tetragonal GaFe$_{4}$Sc$_{5}$ (space group P4/mmm) by r²SCAN -> D$_{calc}$ 4.942 g/cm³, average nearest-neighbour interatomic distance 2.789 Å, unit-cell parameter a 3.300 Å, c-axis length 15.98 Å, mean distance d$_{avg}$ of the 8 nearest atoms from the Fe site 2.799 Å
InSb-I by r²SCAN -> unit-cell parameter a 6.558 Å, D$_{calc}$ 5.571 g/cm³, average nearest-neighbour interatomic distance 2.840 Å, shortest Sb–X distance (X in the first shell) 2.840 Å, longest Sb bond length in the first coordination shell 2.840 Å [experimental value: a = 6.48 Å (300 K), density = 5.775 g/cm³ (cubic, 300 K)]
monoclinic Ge$_{5}$H$_{10}$N$_{2}$Te$_{2}$ (space group C2/c), pressurized to 6 GPa by r2SCAN+rVV10 -> unit-cell parameter a 10.99 Å, unit-cell edge length b 9.743 Å, c-axis length 8.864 Å, D$_{calc}$ 4.600 g/cm³, average nearest-neighbour interatomic distance 1.660 Å
monoclinic BiSn$_{2}$SbSe$_{2}$S$_{3}$ (space group Cm) by PET-OMat-S (machine-learned potential) -> atomic volume 28 Å³/atom
Cd3Ag2Zn (space group Cmmm) by r²SCAN (remark: doubtful) -> unit-cell edge length b 13.02 Å, c-axis length 7.943 Å, mean distance d$_{avg}$ of the 12 nearest atoms from the Cd site 2.971 Å
tetragonal W$_{8}$Nb (space group I4/mmm) by GFN1-xTB (tight binding) -> Hill-averaged shear modulus G$_{H}$ 145.5 GPa, Hill-averaged Young's modulus 375.2 GPa, elastic stiffness constant C$_{11}$ 429.9 GPa, elastic stiffness constant C$_{12}$ 228.0 GPa, elastic stiffness constant C$_{13}$ 230.5 GPa, elastic stiffness constant C$_{33}$ 433.4 GPa
Pb4GeS4Se (space group R3m) by N12 -> formation enthalpy -0.4 eV atom⁻¹
rhombohedral AlGa$_{4}$N$_{2}$As$_{3}$ (space group R3m), -1% strain applied along the [1$\bar{1}$00] axis by r²SCAN -> unit-cell parameter a 3.648 Å, c-axis length 45.60 Å, D$_{calc}$ 5.257 g/cm³, average nearest-neighbour interatomic distance 2.165 Å, shortest As–X distance (X in the first shell) 2.337 Å, longest As bond length in the first coordination shell 2.445 Å
monoclinic NbHf$_{2}$TiO$_{8}$ (space group Cm), -2.4% strain applied along the [001] axis by GGA-PBEsol -> total energy per atom referenced to zero strain 5.569 meV/atom, uniaxial stress (tension positive) -5.439 GPa
trigonal Ti$_{2}$HfTe$_{6}$ (space group P$\bar{3}$1c) by r²SCAN (remark: doubtful: it includes the strain energy of another functional's geometry) -> total energy minus that of the P$\bar{3}$1m configuration in which 67% of pairs are unlike -0.252 meV/atom
tetragonal MnNb$_{8}$ (space group I4/mmm) by MACE-MPA-0 (machine-learned potential) -> formation enthalpy 0.0 eV atom⁻¹
orthorhombic CoLi$_{3}$C$_{4}$ (space group Immm) by optB86b-vdW (remark: doubtful: it includes the strain energy of another functional's geometry) -> formation enthalpy 0.1 eV atom⁻¹
rhombohedral RbBrCl$_{2}$ (space group R$\bar{3}$m), +1% (0001) biaxial strain by HSE -> computed energy gap 3.8 eV
monoclinic SnSc$_{4}$AsTe$_{2}$ (space group P2/m) by GGA-PBEsol -> formation enthalpy -1.1 eV atom⁻¹
monoclinic Fe$_{2}$Te$_{3}$O$_{12}$ (space group P2$_{1}$/c) by r2SCAN+rVV10 (remark: not the ground state; doubtful) -> hole conductivity effective mass (directional harmonic mean) 2.783 mₑ
tetragonal Ga$_{2}$Ir$_{2}$Mg (space group P4/mbm) by OFR2 -> formation enthalpy -0.5 eV atom⁻¹
orthorhombic CdPb$_{3}$SSe$_{3}$ (space group Imm2), uniaxial strain ∥ [100]: +2%, transverse dimensions constant by M06-SX -> computed lowest direct bandgap 1.744 eV
Ti2SiPTe2 (space group P-4m2) by optB88-vdW -> formation enthalpy -0.7 eV atom⁻¹
monoclinic C$_{4}$H$_{12}$CuN$_{2}$O$_{4}$ (space group P2$_{1}$/c) by PBEsol+U+SOC (remark: doubtful) -> electron effective mass m* 5.19 mₑ
rhombohedral AlScCu$_{2}$O$_{4}$ (space group R$\bar{3}$m) by HSE -> computed energy gap 3.4 eV
tetragonal Li$_{2}$MgSiS$_{4}$ (space group I$\bar{4}$2m) by r2SCAN-L -> atomic volume 20 Å³/atom
Cu3ZnAl2 (space group Immm) by AM05 -> DOS near E$_{F}$ (about ±0.4 eV) 0.180 states/eV per atom
Ba2HgSe2F2 (space group P-4m2) by HSE12 -> computed lowest direct bandgap 2.454 eV
Fe5CoNi (space group R3m) by MEAM (force field) -> atomic volume 12 Å³/atom